DFT results

| formula | space group | case | theory | remark | result |
|---|---|---|---|---|---|
| Li₇NaO₄ | Cm, No. 8 | - | revTPSS | - | mean electron effective mass 0.61 electron masses |
| GaNiCsF₆ | Imma, No. 74 | - | PBE+U | - | formation energy -2.84 eV per atom |
| Zr₂Hf₃N₅ | R-3m, No. 166 | - | MACE-MPA-0 (machine-learned potential) | - | volume 11.9 Å³ per atom |
| Fe₃InO₆ | R3, No. 146 | - | SevenNet-l3i5 (machine-learned potential) | without LO-TO splitting | highest zone-center phonon frequency 628 cm⁻¹ |
| WTiN | P3m1, No. 156 | - | DFT (PBEsol) | - | calculated band gap 0.00 eV |
| Sn₄S₅Se₃ | P3m1, No. 156 | biaxially strained by -4.5% in the (0001) plane | MACE-MPA-0+D3(BJ) (machine-learned potential) | - | energy relative to the unstrained cell 51.52 meV/atom; mean in-plane stress, positive in tension -8.411 GPa |
| Fe₈LaSi₅ | I4/mcm, No. 140 | - | DFT (PBE) | - | formation energy -0.43 eV per atom |
| Co3Pt | Pm-3m | at 20 GPa | EAM (force field) | - | volume 10.9 Å³ per atom |
| GaInSe₂ | P6₃mc, No. 186 | biaxially strained by -1.5% in the (0001) plane | HSE06@PBE | - | calculated band gap 1.43 eV |
| Zn₇NiMg₂O₁₀ | Cm, No. 8 | - | DFT (r2SCAN) | - | largest spin moment on one atom 1.630 μB |
| Ge₃Si₃N₈ | R3, No. 146 | - | SevenNet-l3i5 (machine-learned potential) | - | lowest optical phonon at the zone centre (negative if imaginary) 162.8 cm⁻¹ |
| AlB2-type TaB₂ | P6/mmm, No. 191 | - | DFT (PBEsol) | - | lowest optical phonon at the zone centre (negative if imaginary) 413.0 cm⁻¹ |